DFT results

1. Pb4MgS5 (R-3m), at 1 GPa: r2SCAN meta-GGA V/N 24 Å3/atom
2. AlB₄N₃P₂ (#44): PBE0 calculated energy band gap 2.5 eV
3. RbScGeCl6 (P312): HSE06 hybrid DFT calculated energy band gap 4.4 eV
4. zirconium monogermanide (#63), constrained to the ZrSi lattice: r2SCAN meta-GGA lowest zone-center optical phonon frequency (negative if imaginary) 113.0 cm⁻¹
5. KScPo₂ (#194): DD-RSH-CAM calculated lowest direct bandgap 1.903 eV
6. K3Ag3Sb2 (R-3m): HSE06 hybrid DFT calculated energy band gap 1.8 eV
7. chlorine (#14), external pressure of 4.5 GPa: HSE12s calculated energy band gap 3.7 eV
8. Cs₂SrPbBi₂ (#115): r2SCAN meta-GGA (remark: without LO-TO splitting) highest-frequency Γ mode without LO–TO splitting 124 cm⁻¹
9. fluorine (#87): r2SCAN+D3(BJ) (remark: without LO-TO splitting) highest-frequency Γ mode without LO–TO splitting 1033 cm⁻¹
10. Sn₃PtS₃Se₅ (#156): B3LYP calculated energy band gap 1.2 eV
11. Ba₂SrLa₃Ca₆ (#107), (110) in-plane biaxial strain of +1.5%: DFT (PBEsol) lowest zone-center optical phonon frequency (negative if imaginary) 35.15 cm⁻¹
12. Ru₃PdAl₄ (#47): PET-MAD-S 1.6 (machine-learned potential) lowest zone-center optical phonon frequency (negative if imaginary) 111.8 cm⁻¹
13. magnesium cyanamide (#194), external pressure of 4.5 GPa: DD-RSH-CAM calculated energy band gap 6.4 eV
14. Rb₂SeO₂F₄ (#139): DFT (PBEsol) (remark: without LO-TO splitting) highest-frequency Γ mode without LO–TO splitting 858 cm⁻¹
15. InGaO₃ (#36), [100] axis strained uniaxially by -0.75%: HSE06+D3(BJ) calculated energy band gap 3.4 eV [experiment: unstrained InGaO3 (β-Ga2O3 type, C2/m): band gap 3.3 eV (approximate)]
16. 4H-silicon carbide (#186), external pressure of 7.5 GPa: r2SCAN0 calculated energy band gap 4.1 eV [experiment: SiC (4H, P63mc) at ambient pressure: band gap 3.23 eV (indirect)]
17. AlSc₂In₃N₆ (#156): PET-OMat-S (machine-learned potential) V/N 12 Å3/atom
18. ordered SrS₀.₂₅Se₀.₇₅ (#123): HLE16 directionally averaged hole effective mass (harmonic mean) 0.685 m0
19. chalcopyrite cadmium tin phosphide (#122): DFT (PBEsol) V/N 25 Å3/atom
20. ZrVGe (#129): r2SCAN meta-GGA mean density of states in a window of roughly ±0.4 eV centred on EF 0.466 states/eV per atom, highest Γ-point phonon frequency of the simulation cell 317.5 cm⁻¹
21. Ca₄BiTe₂Br (#139): r2SCAN meta-GGA static dielectric constant 13
22. In2AlGaSe4 (I-42m): DFT (PBEsol) bulk modulus B0 34 GPa
23. ordered BePbP₀.₅As₁.₅ (#5): MACE-MPA-0 (machine-learned potential) V/N 23 Å3/atom
24. Al3Ga5Si4O20 (P1): HSE06 hybrid DFT calculated energy band gap 5.8 eV
25. GaAl₂Sb₃ (#156): DFT-LDA calculated lowest direct bandgap 0.573 eV
26. NiAuAg2 (R3m): DFT (PBEsol) net magnetization 0.1 μ_B/atom
27. Cu5S2SeTe2 (R3m): rMS-RPBEl mean density of states in a window of roughly ±0.2 eV centred on EF 0.743 states/eV per atom
28. vanadium diselenide (#160), external pressure of 3 GPa: PBEsol+DMFT highest long-lived on-site d-electron moment in the paramagnetic (PM) phase 0.541 μB, highest instantaneous on-site magnetic moment of the d electrons 1.865 μB, ratio of the quasiparticle effective mass to the band mass 1.553
29. BaSrH₃I (#12): optB88-vdW effective mass of electrons 0.72 m0
30. Pd2AuInSn (P3m1): DFT (PBEsol) ΔHf -0.4 eV atom⁻¹
31. Zr₃SiC (#221): MACE-MPA-0 (machine-learned potential) (remark: without LO-TO splitting) highest-frequency Γ mode without LO–TO splitting 346 cm⁻¹
32. ScHf₄Ti (#38), (100) in-plane biaxial strain of +1.2%: TM mean density of states in a window of roughly ±0.2 eV centred on EF 0.734 states/eV per atom, total energy per atom referenced to zero strain 3.565 meV atom⁻¹, average in-plane stress (tensile positive) 2.406 GPa